DFT results

* Ba$_2$Rh$_2$Zn (R$\bar{3}$m): DFT (LDA) calculated E$_{gap}$ 0.00 eV
* Ca2Co2CuO5 (Amm2), +1% biaxial strain in the (001) plane: DFT-r2SCAN calculated E$_{gap}$ 0.00 eV